First-principles data

the Ni (111)/KCl (110) (rock salt type) interface was studied in r²SCAN+rVV10 with HSE06 band edges, where its n-type Schottky barrier equals 2.55 eV.
Within r²SCAN with HSE06 band edges, the PdSb/Ga2AsP (001) interface (remark: this method failed its lab check) is found to have an n-type Schottky barrier of 1.17 eV and a p-type Schottky barrier of 0.64 eV.
Within r²SCAN+rVV10 with HSE06 band edges, the TiN (100)–1L-ZrS2 interface (remark: this method failed a lab check: a barrier's change between two contacts, against spectra) is found to have an n-type Schottky barrier of 0.288 eV and a p-type Schottky barrier of 1.698 eV.
Within r²SCAN+rVV10 with HSE06 band edges, F-43m NiMnSb(110) on Pmc21 ScAlN2(010) [wurtzite (10-10)] (remark: this method failed a lab check: a barrier's change between two metals on one substrate) is found to have an n-type Schottky barrier of 2.45 eV and a p-type Schottky barrier of 1.76 eV.